PdCoFe2 (P4/mmm), -1.5% biaxial strain in the (001) plane / DFT-PBEsol / strain normal to the (001) plane: 2.001 %
SiGe5P8 (Pm) / DFT (LDA) / formation energy: 0.21 eV per atom
Fe2Th (Fd-3m), at 12 GPa / LDA (VWN) / density of states within about 0.2 eV of the Fermi level: 1.496 states/eV per atom / spin polarisation near the Fermi level: -49.20 % / largest spin moment on one atom: 1.484 μB
SnTiPb2O6 (Fm-3m), +2% uniaxial strain along [110] / PET-MAD-S 1.6 (machine-learned potential) / volume: 13.0 Å³ per atom